Simulation summary

With r2SCAN+rVV10, we obtain for Pt_5 on single-layer WSe₂ (lowest form found, unreacted with the surface) (remark: this method missed its lab check) a binding energy per atom against isolated adatoms (positive if bound) of 1.18 eV, an energy to detach one atom as an isolated adatom of 1.35 eV, an energy per atom relative to the bulk metal of 2.26 eV, a binding energy per atom against free atoms (positive if bound) of 3.85 eV and an energy to split into adsorbed clusters of 3 and 2 atoms of 3.02 eV.
With HSE06-D3(BJ)//r2SCAN+rVV10, we obtain for the ligand transfer O* + SOCl2 → O-SOCl* + Cl*, which hands Cl to a top Ni atom (originally bonded to 5 O) on NiO(100) at zero adsorbate coverage (1.38 nm² cell) (remark: not checked against measurements; a surface atom is also pulled from its site) an adsorption energy before reaction (negative if bound) of -2.05 eV.
With LAK, we obtain for Ag₃Pt (No. 221) (r2SCAN structure) a mean Fermi velocity of 11.5 ×10⁵ m/s.
With ωB97M-V/SMD//B3LYP-D4, we obtain for the aqueous oxidation of the Si-H bond of SiHF2-H by HO2⁻ (3 further explicit waters, etchant at 1 mol/L, multistep oxidation) (remark: this method missed its lab check) an electronic energy of the reactant complex relative to the separated reactants of -14.9 kJ/mol, an electronic energy of the first intermediate relative to the separated reactants (adduct) of -118.1 kJ/mol, an electronic energy of the second transition state relative to the separated reactants (2 H transfers) of -45.8 kJ/mol, an electronic energy of the second intermediate relative to the separated reactants (adduct) of -51.3 kJ/mol, an electronic energy of the third transition state relative to the separated reactants (Si-O forms and Si-O breaks) of -26.2 kJ/mol and an electronic energy of the third intermediate relative to the separated reactants (adduct) of -53.5 kJ/mol.
Calculations on a B_Si-Feᵢ pair in silicon (in its lowest form at each charge) with r²SCAN yield a relaxation volume (charge +1, Fermi level at the valence band top) of -11.8 Å³, a relaxation volume (charge +1, Fermi level at the conduction band bottom) of -14.6 Å³, a slope of the formation energy with tensile biaxial strain in the (001) plane (charge +1, Fermi level at the valence band top, minimum over orientations) of 89 meV/%, a slope of the formation energy with tensile biaxial strain in the (001) plane (charge +1, Fermi level at the valence band top, maximum over orientations) of 91 meV/%, a slope of the formation energy with tensile strain under uniaxial stress along [110] (charge +1, Fermi level at the valence band top, minimum over orientations) of 31 meV/% and a slope of the formation energy with tensile strain under uniaxial stress along [110] (charge +1, Fermi level at the valence band top, maximum over orientations) of 58 meV/%.
With r2SCAN+rVV10, we obtain for a loss peak (mostly the antisymmetric N-H stretch of hydrogen-bonded NH2 bonded to Si) in the infrared difference spectrum (after less before, reacting groups only, field normal to the surface, 20 cm-1 line width) of the step N-MoCl4* + NH3 → N-MoCl3(NH2)* + HCl (earlier: MoCl5 binds at N-H and loses Cl as HCl; one surface proton had also moved) on β-Si₃N₄(0001) surface terminated with 6.0 NH₂ and 6.0 NH per nm² (1.5 nm² cell) (remark: such values missed their lab check in r2SCAN+rVV10; the product may have lower forms) a harmonic wavenumber of 3556 cm-1.
With HISS, we obtain for N vacancy close to the Si(001)/Si₄O₅N₂ interface (1.9 Å into the amorphous Si4O5N2 from interface 2, at a site bonded to 3 Si, Fermi level at the VBM of Si, against N2 molecules) (remark: one site in one model; not checked against measurements) a formation energy (charge -1) of 6.98 eV.
With CCSD(T)//ωB97X-D3(BJ), we obtain for gaseous InMe(OH2) (name: aqua(methyl)indium) (remark: not checked against measurements) a vertical ionization energy of 7.16 eV, an adiabatic ionization energy of 6.84 eV, an adiabatic electron affinity (the anion is in loosely held pieces) of 0.22 eV and an anion vertical detachment energy (the anion is in loosely held pieces) of 0.45 eV.
Calculations on an In atom (with a share of the trapped electrons; neighbours O at 2.15, 2.18 and 2.36 Å; H at 1.99 Å; nearest metal Zn at 2.87 Å; 1.85 Å from the defect) at an O vacancy holding one H (charge -1; as H on metal; the missing O was bonded to 3 In and 1 Zn; nearest metals In at 1.8 Å, In at 2.0 Å, Zn at 2.1 Å, In at 3.2 Å and In at 3.4 Å) in amorphous In-Zn oxide (In:Zn = 2:1) with LAK ΔSCF on r2SCAN geometries (remark: not checked against measurements; a learned potential made the glass; it may ionize in a larger cell; metals trap two of the electrons, and in HSE06 such forms are almost never as stable as charge +1; includes a lasting rearrangement of the glass; without the cell's charged background, about 0.2 eV higher per unit of positive charge) yield a core-level In 3d binding-energy shift (relative to its element's mean in the defect-free film) of -0.48 eV.
Calculations on the gas-phase dissociative electron attachment e⁻ + AsH2(tBu) → AsH2⁻ + tBu with r2SCAN-D4//ωB97X-D3(BJ) (remark: not checked against measurements) yield a thermochemical threshold energy at 0 K of 0.96 eV.
Calculations on a pair of neutral Ba and Os atoms in vacuum (lowest electronic state found, spin-unrestricted) with scalar-relativistic Hartree-Fock (remark: unlike r2SCAN's) yield a net number of unpaired spins (0.8 Å apart) of 2, a net number of unpaired spins (1 Å apart) of 2 and a net number of unpaired spins (1.8 Å apart) of 2.
With HSE06 on r2SCAN geometries, we obtain for a Zn atom (bonded to 4 O; 3.48 Å from the defect) at interstitial H (charge -1; as H on metal; nearest metals Zn at 1.7 Å, Zn at 1.7 Å, In at 2.6 Å, Zn at 2.8 Å and Zn at 3.0 Å) in amorphous In-Zn oxide (In:Zn = 1:3) (remark: such values missed their lab check; a learned potential made the glass; usually not the lowest form at this charge; includes a lasting rearrangement of the glass) a quadrupole coupling C_Q of ⁶⁷Zn of 14.9 MHz.